[r2SCAN] monoclinic O4SbSc (space group C2/c, no. 15): cell length a = 6.745 Å, lattice constant b = 10.66 Å, c lattice constant = 4.924 Å
[r2SCAN] orthorhombic AgCa2Cu3Ni6 (space group Imm2, no. 44): mean nearest-neighbour (NN) distance of silver for a coordination number of 6 = 2.546 Å
[AM05] rhombohedral IrO6Sr4 (space group R-3c, no. 167): maximum atom-resolved spin moment = 0.574 μ_B
[r2SCAN+D3(BJ)] monoclinic H3I3N2 (space group P2_1/m, no. 11), Ge incorporated on the N sublattice (4-fold site), 1 in every 8 substituted: cell length a = 6.569 Å, lattice constant b = 7.858 Å, c lattice constant = 7.221 Å, average distance from the dopant site to its 4 nearest neighbors = 2.544 Å, lattice volume change on a per-atom basis = 12.55 %
[HSE06] monoclinic Ge5S2Se2Te (space group Cm, no. 8), neutral Se vacancy (site 2 of 2), simulation box of 30 atoms (remark: doubtful: the cells may differ in a second way, such as a distortion that only some of them made, so their differences needn't come from the stated change): calculated largest energy gap near the Fermi level = 0.427 eV, calculated energy separation between the highest filled and lowest empty states = 0.427 eV
[HSE12] orthorhombic Br4CsGa(100) (space group Pnma, no. 62), 18.2 Å slab: ionization energy = 7.49 eV
[HSE12s] tetragonal AsNpTe (space group P4/nmm, no. 129): maximum atom-resolved spin moment = 3.686 μ_B
[r2SCAN] ScIn3GaN5 (space group Imm2), (100) surface, 5.2 Å film (remark: doubtful: the cells may differ in a second way, such as a distortion that only some of them made, so their differences needn't come from the stated change): γ_surf = 1.64 J/m^2
[MS1] Ba6Ni5O15 (space group R32), Ca substituting for Ba (8-fold site), 1 in 6: cell spin magnetic moment = 2 μ_B, maximum atom-resolved spin moment = 1.651 μ_B
[r2SCAN+SOC] monoclinic BaCuP3Si2 (space group P2_1/m, no. 11), La incorporated on the Ba sublattice, 1 in every 6 substituted (remark: doubtful: it includes the strain energy of another functional's geometry): substitution energy E_sub = 0.92 eV
[rMS-RPBEl] trigonal Co7Rh2Ru3 (space group P3m1, no. 156) (remark: doubtful: it includes the strain energy of another functional's geometry): E_f = 0.10 eV per atom
[PBEsol] MgCdS2 (space group Cm): volume = 23.6 Å3/atom
[r2SCAN+rVV10] Hf5AgSn3 (space group P63/mcm): DOS within ~0.4 eV of E_F = 0.638 states/eV per atom
[DD-r2SCANH] Mg3ZnO4 (space group P-43m): calculated largest energy gap near the Fermi level = 5.950 eV, calculated energy separation between the highest filled and lowest empty states = 5.950 eV
[r2SCAN] L21 AlCu2Ti, Ga incorporated on the Al sublattice, 1 in every 8 substituted: cell length a = 5.979 Å, average distance from the dopant site to its 8 nearest neighbors = 2.604 Å, lattice volume change on a per-atom basis = -0.113 %
[optB88-vdW] tetragonal Pd2Ti(001) (space group I4/mmm, no. 139), 4.3 Å slab: DOS within ~0.2 eV of E_F = 0.952 states/eV per atom
[PET-MAD-S 1.6 (machine-learned potential)] rhombohedral Be3S3TeZn (space group R3m, no. 160): E_f = -0.93 eV per atom
[PBEsol] tetragonal Ge3Si2(001) (space group I4_1/amd, no. 141), 13.9 Å slab, dangling bonds saturated with H: calculated band gap = 0.77 eV; vs measured: Si0.4Ge0.6 (alloy, amorphous): optical gap 1.41 eV (film, hydrogenated alloy)
[optPBE-vdW] monoclinic Ti4W (space group P2_1/m, no. 11): DOS within ~0.2 eV of E_F = 1.419 states/eV per atom
[PBEsol] Ti6SnSb2 (space group P-62m): bulk modulus = 122 GPa
[PET-OMat-S (machine-learned potential)] tetragonal MnNi2Pd9 (space group P4/mmm, no. 123), neutral antisite Mn on the Ni sublattice, 48-atom cell, chemical potentials of the pure elements: defect formation energy = -1.03 eV
[PBEsol] hexagonal Al3Au2Hf3Ir (space group P-62m, no. 189): elastic stiffness c33 = 237.5 GPa, elastic stiffness c44 = 102.8 GPa, Hill-averaged Poisson ratio = 0.300, isotropic aggregate V_P = 4.544 km/s, transverse elastic wave velocity in the polycrystal = 2.430 km/s, elastic Debye temperature θ_D = 311.1 K
[LDA] HfTiAg2 (space group Cmm2): volume = 16.9 Å3/atom
[HSE06] tetragonal Cd2SeTe(110) (space group I-42d, no. 122), 4.4 Å slab: calculated smallest direct gap = 2.750 eV
[r2SCAN] tetragonal Ga2IrTi5 (space group I4/mmm, no. 139): DOS within ~0.2 eV of E_F = 0.620 states/eV per atom
[PET-MAD-S 1.6 (machine-learned potential)] O3-NaTiS2 (space group R-3m), neutral Na interstitial, 28-atom cell, from the pure elements: defect formation energy = 1.74 eV
[HSE12s] imiterite Ag2HgS2(010), 7.9 Å slab (remark: doubtful: it includes the strain energy of another functional's geometry): γ_surf = 0.39 J/m^2
[PBEsol] InNTi2 MAX phase, Hf incorporated on the Ti sublattice, 1 in every 16 substituted: substitution energy E_sub = 0.34 eV
[vdW-DF2] rhombohedral AgAlAu4Mg2 (space group R-3m, no. 166), neutral Mg vacancy, 32-atom cell, chemical potentials of the pure elements (remark: doubtful: it includes the strain energy of another functional's geometry): defect formation energy = 0.64 eV
[HSE06] rhombohedral K4NbO12Ta3 (space group R-3m, no. 166), Ca incorporated on the K sublattice (site 1 of 2), 1 in every 8 substituted (remark: doubtful: it includes the strain energy of another functional's geometry): substitution energy E_sub = -1.59 eV
[HSE06] orthorhombic CuO6Ta2 (space group Imm2, no. 44), Nb incorporated on the Ta sublattice, 1 in every 8 substituted: calculated largest energy gap near the Fermi level = 3.189 eV, calculated energy separation between the highest filled and lowest empty states = 3.189 eV, cell spin magnetic moment = 4 μ_B, maximum atom-resolved spin moment = 0.757 μ_B; vs measured: undoped CuO6Ta2 (phase not stated): band gap 2.4 eV (approximate)
[SevenNet-l3i5 (machine-learned potential)] orthorhombic B2Ga2O7Sr (space group Cmcm, no. 63), neutral Ga vacancy, 48-atom cell, chemical potentials of the pure elements: defect formation energy = 9.66 eV